compound	case	method	remark	result
Zn at the Σ7 (321)[-111] symmetric tilt grain boundary in fcc Rh	1.23 solute atoms per nm²	PBEsol	the same calculation in r2SCAN missed its lab check	segregation energy from its most stable site in bulk Rh (negative if bound) (most stable site) -0.22 eV
vitreous GeSe2	one HF molecule, deepest energy well in a single cell, centered 2.66 Å from the closest atom of the undisturbed matrix, with a closest contact of 2.13 Å between H and Se	rev-vdW-DF2 on r²SCAN+rVV10 geometries	not checked against measurements; a learned potential made the glass	solution energy (from the free gas, negative if bound) -0.34 eV
aqueous cleavage of the Si-O bond of SiF3-OSO2OH (a cluster model of SiO2 in sulfuric acid) by water (helped by H3PO4)	3 extra explicit H2O, [etchant] = 1 M, associative pathway	LC-ωPBE-D3(BJ)/SMD//B3LYP-D4	this method missed its lab check; the change with temperature is unreliable; a lower path may exist	log10 of the Eyring rate per bond in s⁻¹ (80 °C, 1 mol/L of etchant) 8.2
amorphous Ga-Zn-O with Ga:Zn = 1:1	O atom (bonded to 1 Ga and 2 Zn; to 2 Ga and 1 Zn without the defect; 3.07 Å from the defect) at an O vacancy (charge 0; the missing O was bonded to 2 Ga and 1 Zn; nearest metals Ga at 1.5 Å, Ga at 1.7 Å, Ga at 3.5 Å, Ga at 3.6 Å and Zn at 3.6 Å)	r2SCAN	not checked against measurements; a learned potential made the glass; includes a lasting rearrangement of the glass; with the core hole its sign may differ	initial-state O 1s binding-energy shift (relative to its element's mean in the defect-free film) -0.59 eV; initial-state O 1s binding-energy shift (relative to the same atom without the defect) -0.27 eV
amorphous In-Ga-O with In:Ga = 1:5	O atom (bonded to 3 Ga at 1.87 to 1.97 Å), melt-quench model no. 7, without defects	r²SCAN with semicore states	such values missed their lab check; a learned potential made the glass	quadrupole coupling C_Q of ¹⁷O 4.48 MHz
amorphous In-Ga-Zn-O (In:Ga:Zn = 2:1:3)	O atom (bonded to 1 In and 2 Ga; 3.11 Å from the defect) at interstitial H (charge +1; as a hydroxyl; nearest metals Ga at 2.4 Å, Zn at 2.6 Å, Zn at 2.7 Å, In at 2.7 Å and Ga at 3.0 Å)	LAK on r²SCAN geometries	such values missed their lab check; a learned potential made the glass	quadrupole coupling C_Q of ¹⁷O 4.60 MHz
GeH4 adsorbed on Si0.5Ge0.5(100), with OH on each dimer's Si and H on its Ge, on alternate sides of the row	coverage 0.82 per nm², intact	r²SCAN+rVV10	one random arrangement of the alloy	deformation energy of the surface 0.01 eV; deformation energy of the adsorbate 0.01 eV; interaction energy of the deformed adsorbate and surface -0.29 eV; nonlocal dispersion term of the adsorption energy -0.16 eV; zero-point energy change on adsorption 0.04 eV; highest harmonic wavenumber of the adsorbate 2181 cm-1
amorphous Ga-Zn oxide (Ga:Zn = 1:5)	Ga atom (bonded to 5 O; 2.62 Å from the defect) at interstitial H (charge -1; as H on metal; nearest metals Zn at 1.6 Å, Ga at 2.6 Å, Zn at 2.7 Å, Zn at 3.0 Å and Ga at 3.0 Å)	LAK on r²SCAN geometries	such values missed their lab check; a learned potential made the glass; usually not the lowest form at this charge; includes a lasting rearrangement of the glass	quadrupole coupling C_Q of ⁷¹Ga -13.2 MHz